compound  symmetry  system  method  remark  result
monoclinic KBiO2  C2/c, #15  -  HSE06  -  formation energy -1.32 eV/atom
PdCo2Ta4Se12  -  neutral vacancy on the selenium sublattice (site 6 of 6) in a sheet, 38-atom supercell  HISS  -  calculated energy gap between occupied and unoccupied states 0.076 eV
orthorhombic NaAgN2O4 (100)  Fdd2, #43  5.8 Å thick film  HSE06  doubtful: the cells may differ in a second way, such as a distortion that only some of them made, so their differences needn't come from the stated change  calculated min. direct gap 3.972 eV
ScAu  -  (110) film, about 14 Å thick  optB88-vdW  -  near-Fermi-level density of states (DOS, window half-width ≈ 0.2 eV) 0.896 states/eV per atom
monoclinic Sr2CaNbO6  P21/c, #14  neutral vacancy on the niobium sublattice, 40-atom supercell  PBEsol  -  near-Fermi-level density of states (DOS, window half-width ≈ 0.4 eV) 0.247 states/eV per atom
monoclinic Pt3S2Se2Te2  Cm, #8  neutral vacancy on the selenium sublattice (site 2 of 2), 36-atom simulation cell, with respect to the elemental phases  PET-MAD-S 1.6 (machine-learned potential)  doubtful: it includes the strain energy of another functional's geometry  E_form 2.01 eV
rhombohedral ordered Mg0.4Cd0.6Se0.2Te0.8 (11-20)  R3m, #160  9.0 Å thick film  r2SCAN  -  ionization potential (IP) 5.83 eV
V3C2Si  P63/mmc  Al substituting for Si, 1 in 8  r2SCAN  -  substitution energy -0.26 eV
cubic MnRhNiGa  F-43m, #216  neutral vacancy on the rhodium sublattice, 32-atom simulation cell, with respect to the elemental phases  SevenNet-0 (machine-learned potential)  -  E_form 1.23 eV
tetragonal Sc4MoAl3  I4/mmm, #139  neutral vacancy on the scandium sublattice, 32-atom supercell  r2SCAN  -  displacement d_max of the most displaced host atom 0.463 Å
monoclinic ordered In0.75Ga0.25Te0.5Se0.5  Pm, #6  2D sheet, 2-layer-thick film  MVS  doubtful  ionization potential (IP) 5.92 eV
ScTaRuFe  F-43m  -  LDA  doubtful: it includes the strain energy of another functional's geometry  formation energy -0.43 eV/atom